Ti<sub>2</sub>PN [Pnma, No. 62] / r2SCAN+rVV10 / mass per unit volume 4.60 g/cm³ / decomposition energy (negative if stable) 123 meV atom⁻¹ / cohesion energy 6.10 eV/atom / density of states at the Fermi level 0.46 per eV per atom